When an yttrium atom occupying a silicon lattice site (Y_Si) in zinc-blende Si₀.₅Ge₀.₅ (ordered alloy, lowest-energy configuration for each charge state) is calculated with hybrid DFT (HSE06) (remark: it may have changed its form; not checked against measurements), the E_f(ε) − E_f(0) for charge state q = 0, biaxial strain ε = -2% in the (001) plane, most favorable orientation is 141 meV, the E_f(ε) − E_f(0) for charge state q = 0, biaxial strain ε = +2% in the (001) plane, most favorable orientation is -307 meV and the change in defect formation energy at -1% strain under uniaxial stress along [110] for charge state 0, most favorable orientation is 22 meV.

When Zn on Si's site next to a vacancy of Si in diamond cubic Si in Fd-3m (in its lowest form at each charge) is calculated with hybrid DFT (HSE06) (remark: the spin is unsure; it may have changed its form; a charge isn't stable at this strain), the ΔEf at -2% biaxial strain in the (001) plane, lowest-energy defect orientation, q = -2, EF = E_VBM is -627 meV.

When substitutional aluminum (Al_C) in C in Fd3̄m, #227 (ground-state structure at each charge state q) is calculated with hybrid DFT (HSE06) (remark: a charge isn't stable at this strain), the ΔEf at -2% biaxial strain in the (001) plane, lowest-energy defect orientation, q = +1, EF = E_VBM is 1048 meV, the ΔEf at +2% biaxial strain in the (001) plane, lowest-energy defect orientation, q = +1, EF = E_VBM is -872 meV and the ΔE_form (-1% strain, uniaxial stress ∥ [110], q = +1, EF at VBM, most stable orientation) is 271 meV.